CdAs2 (space group P4_12_12), (001) face by RPBE => H adsorption energy (RPBE) 1.06 eV
Na2Cr2O7 (space group P-1), (001) face, spin-restricted by r²SCAN => E_vac − E_VBM 8.02 eV